At the r²SCAN level, TiSi2O6 (C2/c) shows a root mean square displacement (RMSD) of O along the crystallographic a axis at 298 K of 0.080 Å, an O rms displacement from equilibrium along b, ⟨u_b²⟩^(1/2), at 298 K of 0.093 Å and a r.m.s. amplitude of thermal vibration of O along the c-axis at T = 298 K of 0.084 Å.
At the r²SCAN level, DyNiSb (F-43m) (temperature: 300 K) shows a cubic-to-harmonic force ratio in percent at classical thermal displacements of 14, a percent 4-phonon contribution to τ⁻¹ of heat-carrying phonons of 8 and a percentage of lattice thermal conductivity from wave-like tunnelling of 1.
At the r²SCAN+SOC level, electrons in BaZrO3 (I4/mcm) shows a 300 K Seebeck coefficient when doped to 1e+18 carriers per cubic centimeter of -522 uV/K, a 300 K Seebeck coefficient when doped to 1e+19 carriers per cubic centimeter of -327 uV/K, a 300 K Seebeck coefficient when doped to 1e+20 carriers per cubic centimeter of -157 uV/K and a 300 K Seebeck coefficient when doped to 1e+21 carriers per cubic centimeter of -51 uV/K.
At the r²SCAN+U level, Mn2Pd3O8 (C2/m) (at 300 K) shows a cubic-to-harmonic force ratio in percent at classical thermal displacements of 15, a percent 4-phonon contribution to τ⁻¹ of heat-carrying phonons of 4 and a percentage of lattice thermal conductivity from wave-like tunnelling of 2.
According to r²SCAN+rVV10, CaMn2Bi2 (P-3m1) has an average on-site force constant of Ca of 53 N/m, an average on-site force constant of Mn of 74 N/m and an average on-site force constant of Bi of 103 N/m.
At the r²SCAN+rVV10 level, β-vanadium pentoxide (P21/m) (temperature: 300 K) shows a cubic-to-harmonic force ratio in percent at classical thermal displacements of 15, a percent 4-phonon contribution to τ⁻¹ of heat-carrying phonons of 8 and a percentage of lattice thermal conductivity from wave-like tunnelling of 7.
At the r²SCAN+U level, CuCoV4O12 (P1) (temperature: 300 K) shows a lattice thermal conductivity (κl) along [100] of 2.7 W/(m K), a lattice thermal conductivity along [010] of 2.0 W/(m K) and a c-axis lattice thermal conductivity of 2.0 W/(m K).
According to r²SCAN, BaTiN2 (P4/nmm) has an average on-site force constant of Ba of 92 N/m, an average on-site force constant of Ti of 370 N/m and an average on-site force constant of N of 187 N/m.